Simulation summary

Within HISS, a-InGaZnO (In:Ga:Zn = 1:3:2) with one O atom replaced by N (O site, defect-free cell: d(O–Ga) = 1.85 Å, d(O–In) = 2.06, 2.12 Å, d(O–Zn) = 2.47 Å) (remark: a learned potential made the glass; not checked against measurements, and a related check on crystals missed; one site in one model) is found to have an O-vacancy filling reaction energy vs. ½N2 (q_empty = 0, q_filled = -1, E_F at CBM, favorable below zero) of -0.31 eV and an O-vacancy filling reaction energy vs. ½N2 (q_empty = +2, q_filled = -1, E_F at CBM, favorable below zero) of -2.33 eV. fluorine incorporated in place of oxygen in a low-density amorphous InGaZnO4 network (mass density 5.24 g/cm³) (on a fourfold-coordinated O site with Zn (2.02, 2.04 Å) and In (2.22, 2.23 Å) neighbors in the defect-free host) was studied in HSE (remark: a learned potential made the glass; not checked against measurements; one site in one model), where its O-vacancy filling reaction energy vs. ½F2 (q_empty = 0, q_filled = +1, E_F at CBM, favorable below zero) equals -4.78 eV and its O-vacancy filling reaction energy vs. ½F2 (q_empty = +2, q_filled = +1, E_F at CBM, favorable below zero) equals -4.97 eV. Within HSE06 (relaxed in HSE06), amorphous indium gallium oxide (1:1 In:Ga) with one O replaced by Cl (O site originally coordinated by two Ga at 1.84 and 1.84 Å and one In at 2.18 Å) (remark: a learned potential made the glass; not checked against measurements; one site in one model) is found to have an O-vacancy filling reaction energy vs. ½Cl2 (q_empty = 0, q_filled = +1, E_F at CBM, favorable below zero) of -1.76 eV and an O-vacancy filling reaction energy vs. ½Cl2 (q_empty = +2, q_filled = +1, E_F at CBM, favorable below zero) of -1.53 eV. Within HISS, a-InGaZnO (In:Ga:Zn = 5:1:6) with one O atom replaced by F (O site with Ga–O = 1.84 Å and In–O = 2.06, 2.16 Å before defect formation) (remark: a learned potential made the glass; not checked against measurements; one site in one model; includes a lasting rearrangement of the glass) is found to have an O-vacancy filling reaction energy vs. ½F2 (q_empty = 0, q_filled = +1, E_F at CBM, favorable below zero) of -3.47 eV and an O-vacancy filling reaction energy vs. ½F2 (q_empty = +2, q_filled = +1, E_F at CBM, favorable below zero) of -4.94 eV. amorphous indium gallium oxide (3:1 In:Ga) with one O replaced by N (O site originally coordinated by two Ga at 1.81 and 1.99 Å and one In at 2.10 Å) was studied in HISS (remark: a learned potential made the glass; not checked against measurements, and a related check on crystals missed; one site in one model; includes a lasting rearrangement of the glass), where its O-vacancy filling reaction energy vs. ½N2 (q_empty = 0, q_filled = -1, E_F at CBM, favorable below zero) equals 0.02 eV and its O-vacancy filling reaction energy vs. ½N2 (q_empty = +2, q_filled = -1, E_F at CBM, favorable below zero) equals -0.19 eV.